Within GGA-PBEsol, Lu3BC3 in Cmcm (r2SCAN structure, axes a < b < c) is found to have a resistivity–mean free path product for transport along a, constant-λ approximation of 44.0 ×10⁻¹⁶ Ω m², a b-axis ρ₀λ figure of merit in the constant-mean-free-path approximation of 42.3 ×10⁻¹⁶ Ω m², a ρλ along the c axis at constant λ of 38.1 ×10⁻¹⁶ Ω m² and a resistivity times electron mean free path (same λ for all states, from the directional mean of the conductivity) of 41.3 ×10⁻¹⁶ Ω m².

Within HSE06-D3(BJ)//r2SCAN+rVV10, the reaction O-H* + HfCp2Cl2 → O-Hf(C5H5)Cl2* + CpH (HfCp2Cl2 = dichlorobis(cyclopentadienyl)hafnium) at a full inhibitor layer of bis(dimethylamino)dimethylsilane (bound by SiMe2(NMe2)2 + H* → SiC4H12N* + C2H7N; 1.7 per nm²), less one molecule per cell, on amorphous HfO2 with 6.7 OH per nm² (1.19 nm² cell) (remark: not checked against measurements; one patch of a glass that a learned potential made) is found to have an adsorbed-product state energy with respect to the isolated reactants of -1.58 eV and a reaction energy to the fully separated products, referenced to the separated reactants of -0.84 eV.